Calculated properties

In2AlPAs2 in Imm2, +3% shear strain between [010] and [001] by DFT-PBEsol => average electron effective mass 0.05 m₀
scandium magnesium cadmium carbide Sc6MgCdC2 in No. 225, (001) biaxial strain, ε = -1.5% by DFT-PBEsol => ρ_calc 3.877 g/cm^3, average nearest-neighbor distance 2.435 Å, smallest first-neighbour distance of carbon 2.236 Å, maximum distance from C to its first-shell neighbors 2.306 Å, ε_⊥ (normal to the (001) plane) 1.573 %
magnesium zinc selenide Mg6ZnSe7 in No. 166 by DFT-PBE => ρ_calc 4.384 g/cm^3, average nearest-neighbor distance 2.739 Å, unit-cell edge length a 3.882 Å, lattice parameter c 66.52 Å, Se-site bond length averaged over the 6 nearest neighbours 2.744 Å
calcium magnesium antimonide CaMg2Sb2 in No. 164, uniaxially strained by +1.2% along [1-100] by DFT-PBEsol => hole effective mass (harmonic mean over directions) 0.203 m₀, total energy per atom referenced to zero strain 0.844 meV/atom, applied uniaxial stress (σ > 0 for tension) 0.811 GPa
KGdC2O6 in No. 15 by PBE+U => unit-cell edge length a 8.559 Å, unit-cell parameter b 9.786 Å, lattice parameter c 7.139 Å, conventional-cell β 110.6 °
Mn2OSe in No. 166, pressure: 15 GPa by DFT-r2SCAN => DOS within ~0.2 eV of E_F 0.398 states/eV per atom, average electron speed at the Fermi level 4.459 10⁵ m/s, spin polarization around the Fermi energy 20.93 %, maximum site-projected spin moment 3.911 μB
MnPd2Al intermetallic in No. 139 by DFT-PBEsol (remark: not the ground state) => ρ_calc 8.647 g/cm^3, average nearest-neighbor distance 2.639 Å, unit-cell edge length a 4.324 Å, lattice parameter c 6.056 Å, Pd-site bond length averaged over the 8 nearest neighbours 2.639 Å
tin germanide SnGe in No. 166, +3% biaxial (0001) strain at constant perpendicular cell length by GFN1-xTB (tight binding) => total energy per atom referenced to zero strain 16.46 meV/atom, mean in-plane stress (negative in compression) 2.754 GPa